Calculations on chalcopyrite zinc germanium phosphide (temperature: 300, mass of: Zn, mass: 9.0) with Boltzmann equation in r2SCAN, with Zn's mass set to 9 yield a share of the lattice thermal conductivity that is tunnelling between modes at 300 K by the Boltzmann equation in r2SCAN, with one element's mass changed of 0.33 %, a share of the heat-carrying phonons' scattering that is by four-phonon collisions at 300 K by the Boltzmann equation in r2SCAN, with one element's mass changed of 5.9 %, a free path beyond which half of the heat is carried at 300 K by the Boltzmann equation in r2SCAN, with one element's mass changed of 463.7 nm, a lattice thermal conductivity along a at 300 K by the Boltzmann equation in r2SCAN, with one element's mass changed of 50.53 W/(m K), a lattice thermal conductivity along b at 300 K by the Boltzmann equation in r2SCAN, with one element's mass changed of 50.53 W/(m K) and a lattice thermal conductivity along c at 300 K by the Boltzmann equation in r2SCAN, with one element's mass changed of 50.92 W/(m K).

With GGA-PBEsol, we obtain for In4Se2S3 (P-3m1) a volume of 23.2 Å³/atom.

With r²SCAN, we obtain for In7GeO12 (R-3) a phonon-limited resistivity at 300 K along the best direction in r2SCAN of 11.16 μΩ cm, a ratio of the highest to the lowest resistivity by direction in r2SCAN of 1.07, a phonon-limited resistivity at 77 K by Ziman's formula of 0.42 μΩ cm, a rise of the phonon-limited resistivity with temperature at 300 K in r2SCAN of 0.541 % per K, a Drude lifetime of the electrons at 300 K in r2SCAN of 47.7 fs and a plasma energy in r2SCAN of 2.97 eV.

With r2SCAN+rVV10, we obtain for CdSi7As2 (I-4m2) a density of 3.55 g/cm³, an energy above competing phases of 47 meV/atom and a cohesive energy of 4.15 eV/atom.

With r²SCAN, we obtain for rhombohedral Al$_{13}$Co$_{15}$ (R$\bar{3}$) a volume of 11.4 Å³/atom.

Calculations on monoclinic HfTb$_3$S$_6$ (P2$_1$/m) with r2SCAN+rVV10 yield a bulk modulus of 103 GPa.

With r²SCAN, we obtain for tetragonal Os$_4$HfMgSc$_4$ (P4/m) a density of 10.87 g/cm³, an energy above competing phases of 47 meV/atom, a cohesive energy of 6.08 eV/atom and a states at Fermi level of 0.46 per eV per atom.

Calculations on cubic ZrHfBa$_2$O$_6$ (Fm$\bar{3}$m) with GGA-PBEsol yield a density of 7.34 g/cm³ and an energy above competing phases of 0 meV/atom.